formula & space group & case & theory & remark & result \\
\hline
trigonal Al₂PAs & P3m1 & +3% uniaxial deformation along [0001], cell otherwise fixed & r²SCAN+D3(BJ) & - & hole effective mass (harmonic mean over directions) 0.379 m₀ \\
BiAgCl₄ & - & ultrathin sheet & HSE06@PBE & - & IP 7.38 eV \\
trigonal Ga₂Al₂Sr & P3̄m1 & - & PBE & doubtful & Drude ħω_p (c-axis component) 3.453 eV; out-of-plane (c-axis) ρλ product 29.43 10⁻¹⁶ Ω m² \\
PtSSe & - & ultrathin sheet, +1.6% in-plane biaxial strain & MS2 & - & E(ε) − E(0) 6.006 meV per atom; mean in-plane 2D stress (positive = tensile) 1.644 N/m \\
tetragonal WNbO₅ & I4mm & - & SevenNet-l3i5 (machine-learned potential) & without LO-TO splitting & highest optical phonon frequency at Γ 800 cm-1 \\
α-Bi₂SeO₅ & Aem2 & +1% uniaxial strain parallel to [001] & PBE+D3(BJ) & - & longest Se bond length in the first coordination shell 1.755 Å; average transverse strain -0.306 % \\
cubic CoTiLa₂O₆ & Fm3̄m & at 8 GPa & MACE-MPA-0 (machine-learned potential) & - & atomic volume 11.8 Å³/atom \\
InGaPAs & R3m & - & HSE06@PBE & - & theoretical VBM–CBM gap 0.76 eV \\
orthorhombic ZnMgO₂ & Cmmm & biaxial ε∥ = +1.6%, (001) plane & PBE & - & longest O bond length in the first coordination shell 2.041 Å; strain perpendicular to the (001) plane -1.403 % \\
orthorhombic Cr₂LiNaF₈ & Immm & - & PBEsol & - & atomic volume 11.8 Å³/atom \\
trigonal MoW₃Se₄Te₄ & P3m1 & (0001)-plane biaxial strain: -3%, cell clamped out of plane & HSE06@PBE & - & theoretical VBM–CBM gap 0.89 eV \\
hexagonal Ag₂Nb & P6₄22 & at 4.5 GPa & PBE & - & theoretical VBM–CBM gap 0.00 eV \\
SnSi2Ge3 & Imm2 & +2.4% biaxial strain in the (001) plane & HSE06 & doubtful: the step to a band edge, which was taken from another method's bands, may not hold here & theoretical VBM–CBM gap 0.65 eV \\
trigonal Nb₂HfC₂Si & P3m1 & - & PBE & - & atomic volume 13.7 Å³/atom \\
rhombohedral NaLuS₂ (sodium lutetium sulfide) & R3̄m & +4.5% uniaxial deformation along [11̄00], cell otherwise fixed & r2SCAN & - & E(ε) − E(0) 15.05 meV per atom; uniaxial normal stress (compression negative) 4.945 GPa \\
orthorhombic ZnMg₃O₄ & Imm2 & +2% uniaxial strain parallel to [100] & rigid-ion Morse (force field) & - & E(ε) − E(0) 0.686 meV per atom; uniaxial normal stress (compression negative) 0.946 GPa \\